According to GGA-PBEsol, VCrW in Fmm2 has a calculated Eg of 0.00 eV.

According to r2SCAN-L, Sc2MoAl2Ga in C2/m has a calculated Eg of 0.00 eV.